Computed values

TaMn2B4 [#71], (110) slab
functional: r2SCAN meta-GGA
γ_surf: 2.54 J m-2

SrPtZn [#63], (130) slab
functional: r2SCAN meta-GGA
γ_surf: 0.70 J m-2

stumpflite (PtSb), (11-20) slab
functional: r2SCAN meta-GGA
γ_surf: 0.69 J m-2

InMo6Se4S4 [P1], (001) surface
functional: r2SCAN meta-GGA
γ_surf: 0.38 J m-2

Pd8Sn2As [#123], (112) slab
functional: r2SCAN meta-GGA
γ_surf: 1.28 J m-2

Mg2IrAl [#216], (331) slab
functional: r2SCAN meta-GGA
γ_surf: 1.11 J m-2

Mg7Zn4GeO12 [#156], (0001) slab
functional: r2SCAN meta-GGA
remark: perhaps lowered by a distortion
γ_surf: 0.97 J m-2

Ti3TaN2 [#11], (021) slab
functional: r2SCAN meta-GGA
γ_surf: 2.56 J m-2

La3BiO2 [#139], (103) slab
functional: r2SCAN meta-GGA
γ_surf: 0.71 J m-2

Co2AlO4 [#74], (013) slab
functional: r2SCAN meta-GGA
remark: may be polar
γ_surf: 1.82 J m-2

Ag2MgSiSe4 [#7], (230) slab
functional: r2SCAN meta-GGA
remark: perhaps lowered by a distortion
γ_surf: 0.33 J m-2

Ti3BeP2 [Pnma], (101) surface
functional: r2SCAN+rVV10
γ_surf: 2.47 J m-2

Sc3SbN2 [#194], (10-12) slab
functional: r2SCAN+rVV10
γ_surf: 1.42 J m-2

CuGeAsTe [#160], (11-26) slab
functional: r2SCAN meta-GGA
γ_surf: 0.41 J m-2

Ga15RuSi16O48 [#8], (021) slab
functional: r2SCAN meta-GGA
γ_surf: 1.18 J m-2

SrZnOS [#186], (20-21) slab
functional: r2SCAN meta-GGA
remark: may be polar
γ_surf: 0.74 J m-2

Cs2SiB4O9 [C2], (001) surface
functional: r2SCAN meta-GGA
γ_surf: 0.75 J m-2

RhAu4 [I4/m], (231) surface
functional: r2SCAN+rVV10
γ_surf: 1.56 J m-2

Pb15Tm8GeSb8O48 [P1], (10-1) surface
functional: r2SCAN meta-GGA
γ_surf: 0.80 J m-2

ScNiZn [#62], (101) slab, ISPIN = 1
functional: r2SCAN meta-GGA
γ_surf: 1.56 J m-2

Pb3SnTe4 [#166], (01-15) slab
functional: r2SCAN+rVV10
γ_surf: 0.38 J m-2

V7O13 [P-1], (103) surface
functional: r2SCAN+U+rVV10
γ_surf: 0.93 J m-2

Nd2BC [C2/m], (20-1) surface
functional: vdW-DF3-opt2
γ_surf: 0.64 J m-2

Rb2Pt(CN)4 [#74], (101) slab
functional: r2SCAN+rVV10
γ_surf: 0.22 J m-2